DFT results

Formula & Method & Remark & Result \\
\hline
P-6m2 TaN(10-10) on P63/mmc MoTe2(0001) & r²SCAN+rVV10 & this method failed a lab check: work of separation & work per unit area to separate the interface into two free surfaces 0.51 J m-2 \\
In0.875Al0.125As/In0.625Ga0.375As on InP(001) & HSE06 with spin–orbit coupling & - & CBO (In0.625Ga0.375As relative to In0.875Al0.125As) -0.076 eV; VBO (In0.875Al0.125As relative to In0.625Ga0.375As) 0.012 eV; calculated energy gap of In0.875Al0.125As 0.600 eV; calculated energy gap of In0.625Ga0.375As 0.536 eV \\
PtSn (10-10) contact on trigonal La2O3 (0001) & r²SCAN+rVV10 with HSE06 band edges & this method failed a lab check: a barrier's change between two metals on one substrate & electron injection barrier 2.37 eV; hole injection barrier 2.90 eV \\
Pd3Sn/a-HfO2 & DFT-r2SCAN & a learned potential made the glass; this method failed a lab check: effective work function on HfO₂ & WF_eff 4.413 eV \\
I-42d CuGaS2(101) on I-42d CuAlS2(101), fit 2 & r²SCAN+rVV10 with HSE06 band edges & not checked against measurements & VBO (CuGaS2 relative to CuAlS2) 0.30 eV; CBO (CuGaS2 relative to CuAlS2) -0.65 eV \\
film of NiB (111) on CuInO2 (01-12) & r²SCAN+rVV10 & this method failed a lab check: work of separation & work per unit area to separate the interface into two free surfaces 1.64 J m-2 \\
GaN covered by a-Ga0.7Hf0.3O1.2N0.3 & DFT-r2SCAN & a learned potential made the glass & density of the dielectric 6.574 g/cm³; insulator ε∞ 4.065 \\
Bi (0001) contact on MnSe (100) & r²SCAN+rVV10 with HSE06 band edges & this method failed a lab check: a barrier's change between two metals on one substrate & electron injection barrier 1.28 eV; hole injection barrier 0.92 eV \\
TaIr3/4H-SiC (0001) & DFT-r2SCAN & - & specific interfacial energy 1.50 J m-2 \\
PdSn4/4H-SiC (0001) & DFT-r2SCAN & - & specific interfacial energy 1.44 J m-2 \\
Ga (010) in contact with LaPO4 (001) (monazite type) & r²SCAN+rVV10 with HSE06 band edges & - & electron injection barrier 3.18 eV \\
Cr2AlC (0001) contact on In2Si2O7 (110) & r²SCAN+rVV10 with HSE06 band edges & this method failed a lab check: a barrier's change between two metals on one substrate & electron injection barrier 0.47 eV; hole injection barrier 4.31 eV \\
ZrRu2/In2AsP (110) & DFT-r2SCAN & - & specific interfacial energy 0.24 J m-2 \\
W3Fe on amorphous Al2O3 & r²SCAN with HSE06 band edges & a learned potential made the glass; doubtful & hole injection barrier 4.32 eV \\
GaSb0.6875As0.3125/Ga0.1875In0.8125As heterojunction grown on InP(001) & HSE06 with spin–orbit coupling & - & CBO (Ga0.1875In0.8125As relative to GaSb0.6875As0.3125) -0.704 eV; VBO (GaSb0.6875As0.3125 relative to Ga0.1875In0.8125As) 0.474 eV; calculated energy gap of GaSb0.6875As0.3125 0.652 eV; calculated energy gap of Ga0.1875In0.8125As 0.421 eV \\
film of ZnTe (100) on MoO3 (100) & r²SCAN+rVV10 & - & work per unit area to separate the interface into two free surfaces 0.31 J m-2; shortest film–substrate distance 2.04 angstrom; interfacial dipole -1.34 eV \\